formula  symmetry  functional  remark  maximum zone-center phonon frequency (no LO-TO splitting) [cm^-1]
LiCuGa2Se2S2  C2  HSE06  without LO-TO splitting  384